Calculated properties

Crystal  Symmetry  System  Method  Remark  Result
normal spinel magnesium aluminum oxide  -  Be substitutional on Mg (Be$_{Mg}$)  DD-RSH-CAM  the carriers may be the host's own; a charge may not be stable  maximum stable charge state, q$_{max}$ 2 e
MgO (magnesia)  Fm$\bar{3}$m  H–Ti defect pair (H$_{i}$–Ti$_{Mg}$), 0 charge state, C_3v configuration  DFT-r2SCAN  -  bond length r(H–Ti) in the defect centre 1.616 Å; total magnetic moment (spin contribution) 1 Bohr magnetons